[DFT-r2SCAN] ErPt2Sn (P63/mmc): colour CIELAB (L*) = 72, colour CIELAB (a*) = 7, colour CIELAB (b*) = 14, colour CIELAB (C*) = 15
[DFT-r2SCAN] SrCaMg2In2 (P-3m1): colour CIELAB (L*) = 78, colour CIELAB (a*) = 4, colour CIELAB (b*) = 3, colour CIELAB (C*) = 5
[r²SCAN+rVV10] Sr₂MgAu₃Sb₄ (strontium magnesium gold antimonide) (P-4m2, #115): colour CIELAB (L*) = 72, colour CIELAB (a*) = 0.00, colour CIELAB (b*) = -1, colour CIELAB (C*) = 1
[DFT-r2SCAN] Ca-La-Ni compound CaLa₃Ni₈ (R3m, #160): colour CIELAB (L*) = 78, colour CIELAB (a*) = 1, colour CIELAB (b*) = -2, colour CIELAB (C*) = 3
[DFT-r2SCAN] Pd-Zn compound Pd₃Zn (P6₃/mmc, #194): colour CIELAB (L*) = 80, colour CIELAB (a*) = 2, colour CIELAB (b*) = 2, colour CIELAB (C*) = 3
[DFT-r2SCAN] Pd₆SnTe₂ (palladium tin telluride) (I4mm, #107): colour CIELAB (L*) = 83, colour CIELAB (a*) = 0.00, colour CIELAB (b*) = 4, colour CIELAB (C*) = 4
[DFT-r2SCAN] Ru₂AlAs (ruthenium aluminum arsenide) (P4/mmm, #123): colour CIELAB (L*) = 77, colour CIELAB (a*) = 0.00, colour CIELAB (b*) = -5, colour CIELAB (C*) = 5
[DFT-r2SCAN] Hf6C (P-31m): colour CIELAB (L*) = 78, colour CIELAB (a*) = -2, colour CIELAB (b*) = 0.00, colour CIELAB (C*) = 2
[DFT-r2SCAN] Ti-Re-Os compound Ti₂ReOs (Fm-3m, #225): colour CIELAB (L*) = 78, colour CIELAB (a*) = 1, colour CIELAB (b*) = 2, colour CIELAB (C*) = 3
[DFT-r2SCAN] Mg-Zr-Zn compound Mg₂ZrZn₆ (P6/mmm, #191): colour CIELAB (L*) = 84, colour CIELAB (a*) = 3, colour CIELAB (b*) = 5, colour CIELAB (C*) = 6
[DFT-r2SCAN] Ca-In-Ga compound Ca₂InGa₂ (C2/m, #12): colour CIELAB (L*) = 79, colour CIELAB (a*) = 1, colour CIELAB (b*) = -2, colour CIELAB (C*) = 2
[DFT-r2SCAN] Hf-Fe-Ru compound Hf₃Fe₂Ru (P4/mmm, #123): colour CIELAB (L*) = 75, colour CIELAB (a*) = 2, colour CIELAB (b*) = -2, colour CIELAB (C*) = 3
[DFT-r2SCAN] Ta₄SiSe₈ (F-43m, #216): colour CIELAB (L*) = 65, colour CIELAB (a*) = 3, colour CIELAB (b*) = -1, colour CIELAB (C*) = 4
[r²SCAN+rVV10] Pd₃IrSe₈ (palladium iridium selenide) (R-3m, #166): colour CIELAB (L*) = 75, colour CIELAB (a*) = 1, colour CIELAB (b*) = 5, colour CIELAB (C*) = 5
[DFT-r2SCAN] Ca-Cu-In compound CaCu₆In₆ (Immm, #71): colour CIELAB (L*) = 86, colour CIELAB (a*) = -1, colour CIELAB (b*) = 1, colour CIELAB (C*) = 2
[DFT-r2SCAN] La-Pd-Sn compound La₂Pd₂Sn (P4/mbm, #127): colour CIELAB (L*) = 71, colour CIELAB (a*) = 5, colour CIELAB (b*) = -1, colour CIELAB (C*) = 5
[DFT-r2SCAN] C15 HfZn₂ (Fd-3m, #227): colour CIELAB (L*) = 79, colour CIELAB (a*) = 0.00, colour CIELAB (b*) = 12, colour CIELAB (C*) = 12
[DFT-r2SCAN] Y-Pd-In compound Y₂PdIn (P4/mmm, #123): colour CIELAB (L*) = 71, colour CIELAB (a*) = 1, colour CIELAB (b*) = 7, colour CIELAB (C*) = 7
[r²SCAN+rVV10] La6GeAs2S3 (C2/m): colour CIELAB (L*) = 58, colour CIELAB (a*) = -1, colour CIELAB (b*) = -5, colour CIELAB (C*) = 6
[DFT-r2SCAN] Zr₃BS₂ (C2/m, #12): colour CIELAB (L*) = 69, colour CIELAB (a*) = 1, colour CIELAB (b*) = 1, colour CIELAB (C*) = 1
[DFT-r2SCAN] Nb6MnAl2 (P-62m): colour CIELAB (L*) = 80, colour CIELAB (a*) = 1, colour CIELAB (b*) = 0.00, colour CIELAB (C*) = 1
[DFT-r2SCAN] ordered Mg₀.₅Zn₀.₅Hf₂ (P4/mmm, #123): colour CIELAB (L*) = 79, colour CIELAB (a*) = 0.00, colour CIELAB (b*) = 2, colour CIELAB (C*) = 2
[DFT-r2SCAN] Pd5BiTe (P4/mmm): colour CIELAB (L*) = 77, colour CIELAB (a*) = 2, colour CIELAB (b*) = 9, colour CIELAB (C*) = 9
[DFT-r2SCAN] CaLaPdZn (F-43m): colour CIELAB (L*) = 76, colour CIELAB (a*) = -12, colour CIELAB (b*) = 6, colour CIELAB (C*) = 13
[DFT-r2SCAN] Zr-Ni-Al compound ZrNi₄Al (F-43m, #216): colour CIELAB (L*) = 77, colour CIELAB (a*) = 3, colour CIELAB (b*) = -4, colour CIELAB (C*) = 5
[DFT-r2SCAN] MnCo₂ZnN (manganese cobalt zinc nitride) (P4/mmm, #123): colour CIELAB (L*) = 72, colour CIELAB (a*) = 4, colour CIELAB (b*) = 5, colour CIELAB (C*) = 6
[DFT-r2SCAN] Ba-Au-Sn compound BaAu₄Sn₁₂ (Im-3, #204): colour CIELAB (L*) = 85, colour CIELAB (a*) = 0.00, colour CIELAB (b*) = 2, colour CIELAB (C*) = 2
[DFT-r2SCAN] Hf2NiSi2 (P4/mbm): colour CIELAB (L*) = 76, colour CIELAB (a*) = 3, colour CIELAB (b*) = 4, colour CIELAB (C*) = 5
[DFT-r2SCAN] Ca-Pd-Zn-Sn compound Ca₂Pd₃ZnSn₄ (P-4m2, #115): colour CIELAB (L*) = 79, colour CIELAB (a*) = 4, colour CIELAB (b*) = 18, colour CIELAB (C*) = 18
[DFT-r2SCAN] Zr-Ni-Zn-Al compound ZrNi₂ZnAl₄ (I4/mmm, #139): colour CIELAB (L*) = 73, colour CIELAB (a*) = 1, colour CIELAB (b*) = 0.00, colour CIELAB (C*) = 1
[DFT-r2SCAN] Hf-Pt-Ga compound HfPtGa₂ (Cmcm, #63): colour CIELAB (L*) = 77, colour CIELAB (a*) = 2, colour CIELAB (b*) = -1, colour CIELAB (C*) = 2
[DFT-r2SCAN] FeCoAl2 (P4/mmm): colour CIELAB (L*) = 74, colour CIELAB (a*) = 4, colour CIELAB (b*) = 5, colour CIELAB (C*) = 6